conversion of the ring species cyclo[CH2CH2CH2CH2CH2CH2CH2CH2]* to cyclo[CH2CH2CH2CH2CH2CH2CH2CH]* with release of H* onto Ir(100) by rev-vdW-DF2 -> stretched C-H bond length in the TS geometry (bond breaking) 1.50 angstrom, magnitude of the imaginary vibrational wavenumber at the saddle point, slab kept rigid 871 cm-1, Bader charge on the adsorbate in the transition state (net) 0.09 e, change in forward activation energy on including zero-point energy -0.08 eV
reaction Rh(CH2CHCHCH2)(Cp)* → Rh(CH2CHCCH2)(Cp)* + H* on Rh(211) precovered with 7.9 NH per nm², 1.78 nm² surface supercell by rev-vdW-DF2 -> stretched C-H bond length in the TS geometry (bond breaking) 1.54 angstrom, magnitude of the imaginary vibrational wavenumber at the saddle point, slab kept rigid 773 cm-1, Bader charge on the adsorbate in the transition state (net) -0.40 e, change in forward activation energy on including zero-point energy -0.25 eV
reaction Ru(EtCp)(dmpd)* + O* → Ru(CH3C(CH2)CHC(CH2)CH2)(EtCp)* + OH* on Ru(10-15), dmpd: 2,4-dimethylpentadienyl by rev-vdW-DF2 (remark: the barrier may be far too high, as the path may not begin at the reactant's lowest pose) -> stretched C-H bond length in the TS geometry (bond breaking) 1.43 angstrom, length of the forming H-O bond in the transition state 1.35 angstrom, magnitude of the imaginary vibrational wavenumber at the saddle point, slab kept rigid 1656 cm-1
decomposition of surface-bound (CH3)2NNH2 to surface-bound CH3N(CH2)NH2 and H on Mo(110) with 10.7 coadsorbed NH per nm², 1.12 nm² surface supercell by rev-vdW-DF2 -> stretched C-H bond length in the TS geometry (bond breaking) 1.47 angstrom, magnitude of the imaginary vibrational wavenumber at the saddle point, slab kept rigid 1037 cm-1, Bader charge on the adsorbate in the transition state (net) -0.30 e, change in forward activation energy on including zero-point energy -0.12 eV
CH2CCH2* dissociation to CH2CCH* + H* on the HfN(100) surface exposing both Hf and N by rev-vdW-DF2 -> stretched C-H bond length in the TS geometry (bond breaking) 1.57 angstrom, magnitude of the imaginary vibrational wavenumber at the saddle point, slab kept rigid 823 cm-1, Bader charge on the adsorbate in the transition state (net) -1.16 e, change in forward activation energy on including zero-point energy -0.17 eV
the reaction Co(acac)3* → Co(CH3C(O)CHC(CH2)O)(acac)2* + H* on Si-terminated CoSi2(111) precovered with 4.0 CH3 per nm², 1.49 nm² cell, acac: acetylacetonate by rev-vdW-DF2 -> stretched C-H bond length in the TS geometry (bond breaking) 1.49 angstrom, magnitude of the imaginary vibrational wavenumber at the saddle point, slab kept rigid 1238 cm-1, Bader charge on the adsorbate in the transition state (net) -0.37 e, change in forward activation energy on including zero-point energy -0.18 eV